r2SCAN gives Ti4Nb3Al in P4/mmm a reflectance (450 nm) of 50 %, a reflectance (550 nm) of 60 %, a reflectance (633 nm) of 64 % and a reflectance (650 nm) of 64 %. r2SCAN gives orthorhombic SrMgSn₂ in Pnma, No. 62 a reflectance (450 nm) of 58 %, a reflectance (550 nm) of 54 %, a reflectance (633 nm) of 50 % and a reflectance (650 nm) of 50 %. r2SCAN+rVV10 predicts that orthorhombic BaMgSnSb₂ in Cmc2₁, No. 36 has a reflectance (450 nm) of 49 %, a reflectance (550 nm) of 45 %, a reflectance (633 nm) of 48 % and a reflectance (650 nm) of 48 %. r2SCAN gives hexagonal Mg₅Zn₂Al in P6₃/mmc, No. 194 a reflectance (450 nm) of 82 %, a reflectance (550 nm) of 80 %, a reflectance (633 nm) of 78 % and a reflectance (650 nm) of 77 %. r2SCAN gives LaYAl6 in R3m a reflectance (450 nm) of 65 %, a reflectance (550 nm) of 63 %, a reflectance (633 nm) of 62 % and a reflectance (650 nm) of 62 %. r2SCAN predicts that tetragonal HfMoAg in P4/nmm, No. 129 has a reflectance (450 nm) of 57 %, a reflectance (550 nm) of 56 %, a reflectance (633 nm) of 55 % and a reflectance (650 nm) of 54 %. r2SCAN predicts that tetragonal SrMg₂Ge in P4/nmm, No. 129 has a reflectance (450 nm) of 56 %, a reflectance (550 nm) of 53 %, a reflectance (633 nm) of 44 % and a reflectance (650 nm) of 43 %. r2SCAN gives tetragonal LaCuAs₂ in P4/nmm, No. 129 a reflectance (450 nm) of 44 %, a reflectance (550 nm) of 39 %, a reflectance (633 nm) of 38 % and a reflectance (650 nm) of 38 %. r2SCAN gives hexagonal La₃IrAl₃Ge₂ in P6̄2m, No. 189 a reflectance (450 nm) of 52 %, a reflectance (550 nm) of 50 %, a reflectance (633 nm) of 49 % and a reflectance (650 nm) of 50 %. r2SCAN gives Pd2AgB in R3m a reflectance (450 nm) of 48 %, a reflectance (550 nm) of 60 %, a reflectance (633 nm) of 58 % and a reflectance (650 nm) of 58 %. r2SCAN predicts that monoclinic Y₆CSe₂S₃ in C2/m, No. 12 has a reflectance (450 nm) of 17 %, a reflectance (550 nm) of 19 %, a reflectance (633 nm) of 49 % and a reflectance (650 nm) of 53 %. r2SCAN gives tetragonal NbMoRh₆ in P4/mmm, No. 123 a reflectance (450 nm) of 70 %, a reflectance (550 nm) of 71 %, a reflectance (633 nm) of 68 % and a reflectance (650 nm) of 67 %. r2SCAN predicts that cubic BaPdGe in P2₁3, No. 198 has a reflectance (450 nm) of 49 %, a reflectance (550 nm) of 52 %, a reflectance (633 nm) of 48 % and a reflectance (650 nm) of 47 %. r2SCAN gives cubic Y₂MgAg in Fm3̄m, No. 225 a reflectance (450 nm) of 43 %, a reflectance (550 nm) of 46 %, a reflectance (633 nm) of 50 % and a reflectance (650 nm) of 50 %. r2SCAN gives orthorhombic BaInSi in Imma, No. 74 a reflectance (450 nm) of 41 %, a reflectance (550 nm) of 40 %, a reflectance (633 nm) of 42 % and a reflectance (650 nm) of 42 %. r2SCAN predicts that SrCaSi2 in Pmc21 has a reflectance (450 nm) of 36 %, a reflectance (550 nm) of 46 %, a reflectance (633 nm) of 42 % and a reflectance (650 nm) of 40 %. r2SCAN+rVV10 predicts that BaRuSi in Cmcm has a reflectance (450 nm) of 38 %, a reflectance (550 nm) of 34 %, a reflectance (633 nm) of 31 % and a reflectance (650 nm) of 31 %. r2SCAN gives tetragonal Y₂MgNi₃Ge₄ in P4̄m2, No. 115 a reflectance (450 nm) of 44 %, a reflectance (550 nm) of 45 %, a reflectance (633 nm) of 47 % and a reflectance (650 nm) of 48 %. r2SCAN gives PdAgZn6 in P-6m2 a reflectance (450 nm) of 57 %, a reflectance (550 nm) of 42 %, a reflectance (633 nm) of 80 % and a reflectance (650 nm) of 82 %. r2SCAN gives ZrNi4Ir in F-43m a reflectance (450 nm) of 54 %, a reflectance (550 nm) of 59 %, a reflectance (633 nm) of 57 % and a reflectance (650 nm) of 58 %. r2SCAN+rVV10 predicts that tetragonal Y₅ZnTe₄ in I4/m, No. 87 has a reflectance (450 nm) of 25 %, a reflectance (550 nm) of 32 %, a reflectance (633 nm) of 34 % and a reflectance (650 nm) of 35 %. r2SCAN predicts that tetragonal SrPtAl₂Ge in I4mm, No. 107 has a reflectance (450 nm) of 54 %, a reflectance (550 nm) of 52 %, a reflectance (633 nm) of 49 % and a reflectance (650 nm) of 48 %. r2SCAN+rVV10 predicts that BiIn2SbTe4 in P2/m has a reflectance (450 nm) of 74 %, a reflectance (550 nm) of 63 %, a reflectance (633 nm) of 70 % and a reflectance (650 nm) of 71 %. r2SCAN predicts that BaYPt2Ga2 in P-3m1 has a reflectance (450 nm) of 40 %, a reflectance (550 nm) of 57 %, a reflectance (633 nm) of 65 % and a reflectance (650 nm) of 65 %. r2SCAN predicts that W2RhPt in P4/mmm has a reflectance (450 nm) of 59 %, a reflectance (550 nm) of 61 %, a reflectance (633 nm) of 62 % and a reflectance (650 nm) of 62 %. r2SCAN+rVV10 predicts that Sr2PtCu in R3m has a reflectance (450 nm) of 35 %, a reflectance (550 nm) of 40 %, a reflectance (633 nm) of 48 % and a reflectance (650 nm) of 51 %. r2SCAN gives LiPtCd2 in Fm-3m a reflectance (450 nm) of 52 %, a reflectance (550 nm) of 75 %, a reflectance (633 nm) of 84 % and a reflectance (650 nm) of 85 %. r2SCAN gives tetragonal Ba₂Pt₄ZnSn₃ in P4̄m2, No. 115 a reflectance (450 nm) of 43 %, a reflectance (550 nm) of 58 %, a reflectance (633 nm) of 60 % and a reflectance (650 nm) of 61 %. r2SCAN predicts that orthorhombic Sr₂Ga₃Ge in Fmmm, No. 69 has a reflectance (450 nm) of 41 %, a reflectance (550 nm) of 50 %, a reflectance (633 nm) of 45 % and a reflectance (650 nm) of 44 %. r2SCAN gives orthorhombic Nb₁₂WSn₃ in Pmmm, No. 47 a reflectance (450 nm) of 55 %, a reflectance (550 nm) of 59 %, a reflectance (633 nm) of 62 % and a reflectance (650 nm) of 62 %. r2SCAN gives rhombohedral Ba₂Pd₆InP in R3̄m, No. 166 a reflectance (450 nm) of 51 %, a reflectance (550 nm) of 50 %, a reflectance (633 nm) of 47 % and a reflectance (650 nm) of 48 %. r2SCAN gives monoclinic Y₆C₂OS₃ in C2/m, No. 12 a reflectance (450 nm) of 25 %, a reflectance (550 nm) of 24 %, a reflectance (633 nm) of 17 % and a reflectance (650 nm) of 14 %.